Computed values

amorphous 4:2:3 indium-gallium-zinc oxide, In atom (neighbours O at 2.11, 2.11, 2.19 and 2.29 Å; nearest metal Zn at 3.28 Å; 2.32 Å from the defect) with the most spin in its sphere at an O vacancy holding one H (charge 0; as H on metal; the missing O was bonded to 3 In; nearest metals In at 2.1 Å, In at 2.2 Å, In at 2.3 Å, Ga at 3.0 Å and Zn at 3.4 Å) by LAK on r2SCAN geometries (remark: not checked against measurements; a learned potential made the glass; it may ionize in a larger cell; the isotropic part lacks core polarization; this form is never the stable one in HSE06) => isotropic hyperfine interaction with the indium-115 nucleus 6044 MHz, principal value of A(¹¹⁵In) with the smallest magnitude 5984 MHz, principal ¹¹⁵In hyperfine coupling constant of intermediate magnitude 6005 MHz, largest-magnitude eigenvalue of the In-115 hyperfine matrix 6145 MHz